Calculated properties

r2SCAN+U with the gap of HSE06, with independent particles predicts that V2CuO6 (P-1, #2) has a film k at 193 nm of 1.17 and a real part of the film's complex refractive index at 193 nm of 2.31. r2SCAN, with independent particles predicts that Co4MnTi3 (R-3m, #166) has a film k at 193 nm of 2.16, a real part of the film's complex refractive index at 193 nm of 0.78 and an absorber thickness for OD = 3 at λ = 193 nm of 53 nm. r2SCAN+rVV10 with the gap of HSE06, with independent particles gives pyrite-type MgTe2 (Pa-3) a film k at 193 nm of 2.48 and a real part of the film's complex refractive index at 193 nm of 2.39. r2SCAN, with independent particles predicts that AlPrGeH (P4/nmm, #129) has a film k at 193 nm of 2.21 and a real part of the film's complex refractive index at 193 nm of 0.81. r2SCAN+rVV10, with independent particles predicts that SnGaAu (P4/nmm, #129) has a film k at 193 nm of 1.75 and a real part of the film's complex refractive index at 193 nm of 0.93. r2SCAN+rVV10, with independent particles gives GdZnSi3 (I4mm) a film k at 193 nm of 2.35 and a real part of the film's complex refractive index at 193 nm of 0.88. r2SCAN, with independent particles gives Dy3NiSn3 (Imm2) a film k at 193 nm of 2.26 and a real part of the film's complex refractive index at 193 nm of 1.29. r2SCAN, with independent particles gives Sc2BiO (P4/nmm) a film k at 193 nm of 1.92 and a real part of the film's complex refractive index at 193 nm of 1.38. r2SCAN, with independent particles predicts that Sm3Rh4As4 (Immm) has a film k at 193 nm of 1.91 and a real part of the film's complex refractive index at 193 nm of 1.82. r2SCAN, with independent particles predicts that NiFe3H (Pm-3m, #221) has a film k at 193 nm of 1.31 and a real part of the film's complex refractive index at 193 nm of 1.23. r2SCAN+U with the gap of HSE06, with independent particles gives orthorhombic Mn2Ca3O7 (Cmc21, #36) a film k at 193 nm of 1.20 and a real part of the film's complex refractive index at 193 nm of 2.00. r2SCAN, with independent particles predicts that Ti2Nb3Mo4 (I4/mmm) has a film k at 193 nm of 2.88, a real part of the film's complex refractive index at 193 nm of 0.93 and an absorber thickness for OD = 3 at λ = 193 nm of 39 nm. r2SCAN, with independent particles predicts that V2CrTe4 (Cm, #8) has a film k at 193 nm of 1.53 and a real part of the film's complex refractive index at 193 nm of 1.73. r2SCAN+U with the gap of HSE06, with independent particles gives Al9CrO18B2 (P1, #1) a film k at 193 nm of 0.00 and a real part of the film's complex refractive index at 193 nm of 1.78. r2SCAN+rVV10 with the gap of HSE06, with independent particles predicts that IrSbSe4 (P21/c, #14) has a film k at 193 nm of 1.91 and a real part of the film's complex refractive index at 193 nm of 1.40. r2SCAN, with independent particles gives NdGeH (Cmcm, #63) a film k at 193 nm of 2.07 and a real part of the film's complex refractive index at 193 nm of 1.50. r2SCAN, with independent particles predicts that IrSr2O3 (Immm, #71) has a film k at 193 nm of 0.67, a real part of the film's complex refractive index at 193 nm of 2.15 and an absorber thickness for OD = 3 at λ = 193 nm of 156 nm. r2SCAN with the gap of HSE06, with independent particles predicts that NdGaO3 (Pnma) has a film k at 193 nm of 0.18 and a real part of the film's complex refractive index at 193 nm of 2.57. r2SCAN+rVV10, with independent particles gives HgSbP (P3m1, #156) a film k at 193 nm of 1.97 and a real part of the film's complex refractive index at 193 nm of 0.74. r2SCAN+rVV10, with independent particles gives InZr3 (Pm-3m, #221) a film k at 193 nm of 1.85 and a real part of the film's complex refractive index at 193 nm of 2.03. r2SCAN, with independent particles gives CuTbAs2 (P4/nmm, #129) a film k at 193 nm of 2.07, a real part of the film's complex refractive index at 193 nm of 1.86 and an absorber thickness for OD = 3 at λ = 193 nm of 51 nm. r2SCAN, with independent particles gives In6Tl2PdHo2 (P4/mmm, #123) a film k at 193 nm of 1.97, a real part of the film's complex refractive index at 193 nm of 0.80 and an absorber thickness for OD = 3 at λ = 193 nm of 58 nm. r2SCAN with the gap of HSE06, with independent particles gives MgHgSn2As4 (I-4) a film k at 193 nm of 2.17, a real part of the film's complex refractive index at 193 nm of 1.43 and an absorber thickness for OD = 3 at λ = 193 nm of 50 nm. r2SCAN, with independent particles predicts that C16 NiZr2 has a film k at 193 nm of 2.23, a real part of the film's complex refractive index at 193 nm of 1.14 and an absorber thickness for OD = 3 at λ = 193 nm of 50 nm.